DFT results

K2SI3Br3 (Fmm2), (001)-plane biaxial strain: +1.6%; r2SCAN+D3(BJ); CBM effective mass 0.32 m_e
SrV2Al9 (P6/mmm); DFT-PBEsol; average DOS within approximately ±0.4 eV of the Fermi level 0.518 states/eV per atom
Ru3Pt2NiAl2 (P4/mmm), +5.4% shear strain between [001] and [110]; WC; average DOS within approximately ±0.2 eV of the Fermi level 0.954 states/eV per atom
HfPdAg (I4mm), +1% uniaxial strain along [110], other dimensions held; DFT-r2SCAN; calculated band gap 0.0 eV